Computed values

Calculations on Si: the Si(001) surface with 2 F and 1 O added, structure 51a699 with PBEsol yield an energy relative to the starting structure of -4.40 eV. Calculations on HfO2: monoclinic HfO2 with 2 Ta added, and 2 Hf and 1 O removed, in charge state +2, structure 4d1f4c with DFT (r2SCAN) yield an energy relative to the starting structure of -0.48 eV.